Calculated properties

NiAl(110) on top of Ca-terminated CaTiO3(010) (orthorhombic perovskite structure) by r2SCAN+rVV10 with HSE06 band edges -> electron barrier 0.44 eV
Pm-3m NbRh3(100) on Pbca PdS2(001) by r2SCAN+rVV10 with HSE06 band edges (remark: this method failed a lab check: a barrier's change between two metals on one substrate) -> electron barrier 0.50 eV, hole barrier 0.41 eV
Bi(0001) on top of Nb2O5(110) (B-type pentoxide structure) by r2SCAN+rVV10 with HSE06 band edges -> electron barrier 1.16 eV
Ni2P on β-Ga2O3(100) by r2SCAN with HSE06 band edges (remark: this method failed its lab check) -> electron barrier 0.47 eV, hole barrier 3.72 eV
Hf(0001)/BaSrTi2O6(100) [perovskite (110)] Schottky contact by r2SCAN+rVV10 with HSE06 band edges (remark: this method failed a lab check: a barrier's change between two metals on one substrate) -> electron barrier 0.03 eV, hole barrier 3.27 eV
TaCr2/Si(001) Schottky contact by r2SCAN with HSE06 band edges (remark: this method failed its lab check) -> electron barrier 0.53 eV, hole barrier 0.59 eV
Au(111) on top of NaCl(110) (rock salt structure) by r2SCAN+rVV10 with HSE06 band edges -> electron barrier 3.55 eV
TaB2(10-12)/BaAu2P4(011) Schottky contact by r2SCAN+rVV10 with HSE06 band edges (remark: this method failed a lab check: a barrier's change between two metals on one substrate) -> electron barrier 0.45 eV, hole barrier 0.31 eV
Zr5Si3 on AlP(001) by r2SCAN with HSE06 band edges (remark: this method failed a lab check: a barrier's change between two contacts on one III–V crystal; this method failed a lab check: a barrier's change between two nitrides or other such compounds on Si or Ge) -> electron barrier 0.54 eV, hole barrier 1.71 eV
SrSn2As2(0001)/Sr2ZnN2(001) Schottky contact by r2SCAN+rVV10 with HSE06 band edges (remark: this method failed a lab check: a barrier's change between two metals on one substrate) -> electron barrier 1.18 eV, hole barrier 0.44 eV
Pt2Si3(10-10)/Sb2Se3(100) Schottky contact by r2SCAN+rVV10 with HSE06 band edges (remark: this method failed a lab check: a barrier's change between two metals on one substrate) -> electron barrier 0.43 eV, hole barrier 0.91 eV
PtSn4/GaN(0001) Schottky contact by r2SCAN with HSE06 band edges (remark: this method failed its lab check) -> electron barrier 1.03 eV, hole barrier 2.12 eV
Y5Si3/Si(001) Schottky contact, with Al segregation by r2SCAN with HSE06 band edges (remark: this method failed its lab check) -> electron barrier 0.18 eV, hole barrier 0.94 eV
TiAl(101) on top of MgO(001) (rock salt structure) by r2SCAN+rVV10 with HSE06 band edges -> electron barrier 2.94 eV
VRh3/4H-SiC(000-1) Schottky contact by r2SCAN with HSE06 band edges (remark: this method failed its lab check) -> electron barrier 2.11 eV, hole barrier 1.02 eV
MoGe2(001)/Ca4Sb2O(001) Schottky contact by r2SCAN+rVV10 with HSE06 band edges (remark: this method failed a lab check: a barrier's change between two metals on one substrate) -> electron barrier 1.04 eV, hole barrier 0.33 eV